Cd4ZnS4Se (R3m), (11-20) surface, 4.1 Å film by hybrid DFT (HSE06) → mean distance to the nearest neighbour 2.414 Å, distance between the film's outermost nuclei 2.406 Å, shortest distance between two atoms 2.273 Å
BeCl₆SbTl (P3), 2D sheet, layer count 1 by r2SCAN+rVV10 → mean distance to the nearest neighbour 2.243 Å, height between the outermost atoms 4.554 Å, lattice constant a 6.666 Å
AuInSe₃Sn (Cmcm), (110) surface plane, 11.5 Å thick by hybrid DFT (HSE06) → mean distance to the nearest neighbour 2.556 Å, distance between the film's outermost nuclei 10.74 Å, shortest distance between two atoms 2.449 Å
GaIn₂P₂Sb (Cm), (010) surface plane, 4.2 Å thick by hybrid DFT (HSE06) → mean distance to the nearest neighbour 2.431 Å, distance between the film's outermost nuclei 3.221 Å, shortest distance between two atoms 2.292 Å